crystal; space group; method; ΔHf [eV/atom]
HgMgS2; P-4m2, No. 115; LDA; -0.90